| Crystal | Space group | System | Functional | Theoretical band gap [eV] | measured |
|---|---|---|---|---|---|
| AgO4I | I-42m | biaxially strained by +2% in the (001) plane | GW (G0W0@LDA) | 1.89 | unstrained AgO4I (I41/a): band gap 1.69 eV (direct) |
| LiNbSe3 | R3c | - | HSE06@PBE | 1.14 | - |
| LuNbO4 | P2/c | - | HSE06@PBE | 5.47 | - |
| cubic Cu2Se | - | - | DFT-LDA | 0.00 | band gap 1.4 eV (cubic, indirect) |